First-principles data

- C4 Ta3 Zr1 (I4/mmm), isolated P impurity: DFT-r2SCAN ΔH$_{sol}$(P on C site) 1.18 eV, enthalpy of solution of P substituting for C at the solubility limit 2.44 eV, ΔV per P-for-C substitution 10.6 Å^3
- C3 Nb1 Ti2 (Pnma), isolated P impurity: DFT-r2SCAN ΔH$_{sol}$(P on C site) 0.29 eV, enthalpy of solution of P substituting for C at the solubility limit 1.86 eV, ΔV per P-for-C substitution 9.7 Å^3
- Ti2V3C4 (C2/m), dilute P solute: DFT-r2SCAN ΔH$_{sol}$(P on C site) 0.67 eV, enthalpy of solution of P substituting for C at the solubility limit 2.78 eV, ΔV per P-for-C substitution 9.8 Å^3
- Nb$_4$AlC$_3$ MAX phase, isolated P impurity: DFT-r2SCAN ΔH$_{sol}$(P on C site) 0.67 eV, enthalpy of solution of P substituting for C at the solubility limit 2.57 eV, ΔV per P-for-C substitution 10.5 Å^3
- Zr4AlC3 (P63/mmc), dilute P solute: DFT-r2SCAN ΔH$_{sol}$(P on C site) -1.37 eV, enthalpy of solution of P substituting for C at the solubility limit 1.11 eV, ΔV per P-for-C substitution 9.7 Å^3